CsHf2Te3 (P-6m2), (0001) surface / r2SCAN meta-GGA / vacuum work function 1.87 eV
Mg15NiO16 (P42/mmc) / r2SCAN0 / heat of formation -2.18 eV atom⁻¹
tetragonal Co₇Si₃Sr (P4/nmm) / r2SCAN meta-GGA (remark: the magnetic order is undecided) / maximum local moment m_max 1.91 μ_B / magnetic polarization J 0.00 T / magnitude of the spin polarization at the Fermi level 0.00 % / energy advantage of parallel spin alignment over the best alternative arrangement -2 meV per magnetic atom
monoclinic Ag₂₃Br₈InS₈(101) slab (C2) / r2SCAN meta-GGA / surface energy γ 0.20 J/m²
triclinic Ga₇O₁₂Rh(110) slab (P1̄) / r2SCAN meta-GGA / ionization potential (IP) 5.95 eV
monoclinic Ag₄₇S₂₄Tl (Pm) / r2SCANh / heat of formation -0.16 eV atom⁻¹
rhombohedral Ca₃CdMgSb₂Te₂ (R3m) / r2SCAN+rVV10 / shear modulus of elasticity 27 GPa / Young's modulus 68 GPa
Li2CuGaAl2Ge6N12 (Pc) / r2SCAN meta-GGA / average volume per atom 10.9 Å³ per atom